First-principles data

HSE06-D3(BJ)//r2SCAN+rVV10 run on fluorinated α-Al2O3(0001) with 10.2 F/nm², reaction Al(py)* + pyridine(g) → Al(py)2* (py = pyridine) at a top Al atom (originally bonded to 3 F and 3 O), surface: rebuilt, cell area: 1.37 nm² (remark: not checked against measurements; a state may be metastable; the starting site has a lower form; the surface has many rebuilt forms, and lower ones may exist) finished: reaction energy of the ligand's uptake = -0.86 eV
RPBE//r2SCAN+rVV10 run on amorphous HfO2 with 6.7 F per nm², reaction Hf* + PMe3(g) → Hf(PMe3)* at a top Hf atom (originally bonded to 5 F and 1 O), 1.19 nm² cell (remark: not checked against measurements; a state may be metastable; one patch of a glass that a learned potential made; the surface is metastable, as it has a lower form) finished: reaction energy of the ligand's uptake = -0.04 eV
ωB97M-V//r2SCAN+rVV10 run on α-AlF3(01-12) decorated with a single added AlF3 unit, reaction AlBr* + F* + SiBr4(g) → AlBr2* + SiFBr3(g) at the added Al atom (originally bonded to 5 F), cell area 1.92 nm² (remark: not checked against measurements; a state may be metastable) finished: reaction energy of the ligand's uptake = -0.11 eV
RPBE//r2SCAN+rVV10 run on HfF4(100) with a single extra HfF4 formula unit, reaction Hf(acac)* + F* + Sn(acac)2(g) → Hf(acac)2* + SnF(acac)(g) at the added Hf atom (originally bonded to 6 F), cell area 1.52 nm² (remark: not checked against measurements) finished: reaction energy of the ligand's uptake = -0.19 eV